We ran r2SCAN on ScTiCoNiAs₂ [No. 160] and found that its bulk modulus is 149 GPa.
When Ge2Si2OS7 [I41/a] is calculated with r2SCAN, the formation energy is -0.81 eV/atom.
Experimentally, Mg2Sn (Fm-3m) has a bulk modulus of 41 GPa. We ran r2SCAN on antifluorite dimagnesium stannide and found that its bulk modulus is 46 GPa.
When Ba₂AuAs [No. 63] is calculated with r²SCAN+rVV10, the bulk modulus is 31 GPa.
We ran r2SCAN on Bi₂TeSe₂ [No. 164] and found that its magnetic moment is 0.00 μB/atom.
We ran HSE06 on Pt₃WO₆ [No. 148] and found that its calculated least direct gap is 0.83 eV.
We ran r2SCAN on PtAlO2 [R-3m] and found that its shear modulus is 123 GPa and its Young's modulus is 314 GPa.
We ran HSE06 on HgZnBe₂Te₄ [No. 115] and found that its complexity factor of the holes in HSE06 is 0.8, its hole mass in HSE06, in the lightest direction is 0.27 mₑ, its hole mass in HSE06, in the heaviest direction is 0.47 mₑ, its least vertical distance from the holes' band to the next, near its edge, in HSE06 is 0.18 eV, its assured complexity factor of the holes in HSE06 is 0.8 and its assured density-of-states mass of the holes in HSE06 is 0.28 mₑ.